non-crystalline (In0.64Al0.36)2O3 by DFT (r2SCAN) (remark: a learned potential made the glass) → total dielectric constant (electronic + ionic) 13.9
non-crystalline indium-antimony-tellurium (17 at.% In, 36 at.% Sb and 47 at.% Te) by r2SCAN with HSE06's shift (remark: a learned potential made the glass; this method failed a lab check: Tauc gap, between like materials) → computed Tauc gap 0.455 eV
non-crystalline germanium-antimony-tellurium-selenium (32 at.% Ge, 27 at.% Sb, 27 at.% Te and 14 at.% Se) by r2SCAN+rVV10 (remark: a learned potential made the glass) → ρ 5.559 g/cm3, Young's modulus E 30.4 GPa, mean coordination number (MCN) 3.01, mean bond length 2.689 Å, E_form 0.0238 eV per atom
non-crystalline Si29.4Al7.8O47.1N15.7 by r2SCAN with HSE06's shift (remark: a learned potential made the glass) → computed Tauc gap 5.75 eV, index of refraction (n) for 633 nm light 1.628
non-crystalline Si28.5Ba10.6O47.5N13.4 by r2SCAN with HSE06's shift (remark: a learned potential made the glass) → computed Tauc gap 5.32 eV, index of refraction (n) for 633 nm light 1.693
non-crystalline germanium-tellurium (33 at.% Ge and 67 at.% Te) by r2SCAN with HSE06's shift (remark: a learned potential made the glass) → index of refraction (n) for 1550 nm light 4.642
amorphous La29Te71 oxide by DFT (r2SCAN) (remark: a learned potential made the glass) → total dielectric constant (electronic + ionic) 22.1
amorphous Sn48Al23Si20Zn9 oxide by r2SCAN+rVV10 (remark: a learned potential made the glass) → ρ 5.006 g/cm3, Young's modulus E 113 GPa, avg. CN of cations 5.06, mean bond length 1.940 Å, E_form -2.26 eV per atom
amorphous Sb24As10Te58Se8 by r2SCAN+rVV10 (remark: a learned potential made the glass) → ρ 5.679 g/cm3, Young's modulus E 20.5 GPa, mean coordination number (MCN) 2.50, mean bond length 2.802 Å, E_form 0.0308 eV per atom
non-crystalline Zr29.1Bi3Ti1.7O66.2 by r2SCAN+rVV10 (remark: a learned potential made the glass) → ρ 5.765 g/cm3, Young's modulus E 124 GPa, avg. CN of cations 6.40, mean bond length 2.136 Å, E_form -3.47 eV per atom
non-crystalline Hf12.9Zr12.6Ta6.8O67.8 by r2SCAN with HSE06's shift (remark: a learned potential made the glass) → computed Tauc gap 4.94 eV, index of refraction (n) for 633 nm light 2.144
non-crystalline Zn17.2Sn8.6Ge6.3W5.2O62.7 by r2SCAN+rVV10 (remark: a learned potential made the glass) → ρ 5.893 g/cm3, Young's modulus E 84.3 GPa, avg. CN of cations 4.86, mean bond length 1.956 Å, E_form -1.79 eV per atom
non-crystalline arsenic-antimony-tellurium (33 at.% As, 32 at.% Sb and 35 at.% Te) by r2SCAN with HSE06's shift (remark: a learned potential made the glass; this method failed a lab check: Tauc gap, between like materials) → computed Tauc gap 0.540 eV
non-crystalline Ta11Ti2.2Te18.3O68.5 by r2SCAN+rVV10 (remark: a learned potential made the glass) → ρ 6.112 g/cm3, Young's modulus E 62.7 GPa, avg. CN of cations 4.68, mean bond length 1.957 Å, E_form -1.98 eV per atom
non-crystalline Zn31.7In9.2Ga2.8Si2.3O54.1 by DFT (r2SCAN) (remark: a learned potential made the glass) → total dielectric constant (electronic + ionic) 12.9
amorphous Ge37Sb10Si7Se46 by a learned potential → ρ 4.552 g/cm3, atomic density 35.45 atoms/nm³, average CN 3.034